tetragonal TbNi2B2C (space group I4/mmm), (110) slab, no spin | r2SCAN meta-GGA | surface energy 1.90 J/m²
trigonal AgC2N3 (silver dicyanamide) (space group P3_121), O_i | r2SCAN+rVV10, against HSE06's band edges | donor level below the CBM 3.79 eV | acceptor CTL w.r.t. VBM 1.77 eV | ionization energy of the deepest defect level, measured from the nearer band edge 1.77 eV
hexagonal ordered W0.75Mo0.25S2 (space group P-6m2), (0001) slab | r2SCAN+rVV10 | CBM depth below vacuum (semi-local functional) 4.39 eV | semilocal ionization energy 5.33 eV
Tb2Ir2Si (space group C2/c) | r2SCAN meta-GGA | volume 19.7 A^3/atom
ZnMn3O7·3H2O (space group R-3), (0001) surface, atoms: as cut | r2SCAN+U+rVV10 | semilocal ionization energy 3.17 eV | CBM depth below vacuum (semi-local functional) 0.86 eV
tetragonal Mn3B2 (space group P4/mbm) | r2SCAN meta-GGA | magnetization M 1.12 μ_B/atom
monoclinic Pd48SiP15 (space group Cm) | r2SCAN meta-GGA | volume 14.7 A^3/atom
tetragonal Ni5SbSe2 (space group I4/mmm) | r2SCAN+rVV10 | ΔE_f -0.26 eV per atom
orthorhombic LuFe4Ge2 (space group Pnnm), (010) slab | r2SCAN meta-GGA | work function 3.62 eV
RhBiSb (space group P21/c), (100) surface | r2SCAN meta-GGA | surface energy 0.77 J/m²
hexagonal Sc2Al (space group P6_3/mmc) | r2SCAN+rVV10 | ΔE_f -0.38 eV per atom
hexagonal AlTi2V2N3 (space group P6_3/mmc), (10-11) slab | r2SCAN meta-GGA | surface energy 2.00 J/m²